rutile niobium dioxide by TASK → average DOS within approximately ±0.2 eV of the Fermi level 0.437 states/eV per atom
strontium metatantalate (SrTa2O6) (Pbam) by r²SCAN → formation energy per atom -3.3 eV/atom
Ag3RbSeTe (P3m1) by r²SCAN → effective mass of electrons 0.55 m_e
Ag2CuVTe4 (P-42m) by PET-OMAD-S (machine-learned potential) → formation energy per atom -0.1 eV/atom